Calculated properties

YLaS₃ in P2₁/m, (110) surface, 10.6 Å film
functional: WC
electron affinity: 4.38 eV

KNaC2 in Pnma, (010) surface, 8.2 Å film
functional: SCAN+rVV10
electron affinity: 0.84 eV

GaCdNO in Pca2₁, (110) surface, 8.9 Å film
functional: optB86b-vdW
electron affinity: 4.76 eV

SnLiBr₃ in P2₁/m, (010) surface, 8.6 Å film
functional: MS-PBEl
electron affinity: 2.90 eV